Computed values

At the PBEsol level, kotulskite (PdTe) in P63/mmc (+3.38% shear strain between [0001] and [1-100]) shows a mean density of states in a window of roughly ±0.2 eV centred on EF of 0.490 states/eV per atom, a mean magnitude of the group velocity on the Fermi surface of 6.008 10⁵ m/s, an elastic strain energy of 1.545 meV atom⁻¹ and a shearing stress (τ) of 0.706 GPa. According to PBEsol+SOC, Al2As2GaP in #44 ((100) plane strained biaxially by -1%) has a calculated lowest direct bandgap of 1.600 eV.